[PBEsol] trigonal ordered In0.25Al0.75P0.25As0.75 [P3m1]: θ_D^el = 346.1 K
[r2SCAN] hexagonal TaMoC2 [P-6m2]: θ_D^el = 603.7 K
[PET-OMat-S (machine-learned potential)] NbIr2Co [P4/mmm]: θ_D^el = 438.8 K
[BLYP+D3(BJ)] K4CdAs2 [R-3m]: θ_D^el = 174.8 K